Simulation summary

Task: estimate the r2SCAN molecular dynamics result for the Ga PKA in gallium nitride (P63mc, #186) (wurtzite, PKA bonded to 4 N, 192-atom supercell at 0 K, launched toward a bonded neighbor about 3° off that bond axis, 3° from the direction to a bonded neighbor, 108° from the c axis, impact parameter 0.1 Å with the N atom 1.9 Å ahead, single trajectory at a PKA energy of 27.1 eV).
Answer: number of gallium vacancies remaining 1, number of nitrogen vacancies remaining 0.00, total number of atoms left in interstitial, off-lattice or antisite positions 3, number of same-species replacements 0.00 and final PKA displacement 3.2 angstrom